Calculated properties

Formula & Symmetry & System & Method & Remark & Result \\
\hline
CaSn2N2 & R-3m & (0001) surface, ending in Sn over N, from the bulk band edges & HSE06 & - & ionization energy 5.75 eV \\
(20-1)-oriented NiSc$_3$Si$_3$ surface & #12 & top layer Sc, then ScSi & r²SCAN & - & surface energy 1.26 J m-2 \\
(112)-oriented AlInP$_2$ surface & #115 & top layer P, then InAl, from the bulk band edges & HSE06 & - & CBM depth below vacuum 3.54 eV \\
Hf$_{0.1}$Zr$_{0.9}$O$_2$ & #61 & disordered solid solution & r²SCAN & - & formation energy -3.73 eV/atom \\
(110)-oriented AlCrMnO$_4$ surface & #74 & top layer half a layer of Mn, then 2 O, from the bulk band edges & HSE06 & - & ionization energy 5.40 eV \\
OS$_2$Sb$_2$ & #129 & - & HSE06 & - & calculated band gap of the monolayer 0.62 eV \\
AsS$_2$ & #4 & F dopant on a S site (F$_{\mathrm{S}}$), site at 0.32 0.51 0.44, multiplicity 2, Wyckoff letter a & r2SCAN+rVV10 with HSE06 band edges & further charges may be stable & ZPL energy for hole capture by the -1 charge state 1.25 eV; Franck–Condon shift for hole capture at charge -1 0.77 eV; PL peak position for radiative hole capture by the -1 charge state 0.48 eV; full width at half maximum of the emission band at 300 K for hole capture at charge -1 0.47 eV \\
(011)-oriented CuNiY$_2$ surface & #38 & top layer half a layer of Y, then Y and Ni and, on the other side, top layer half a layer of Y, then Cu & r²SCAN & - & averaged surface energy E$_{surf}$ 1.40 J m-2; azimuthally averaged mean surface stress (tensile > 0) 1.2 N/m \\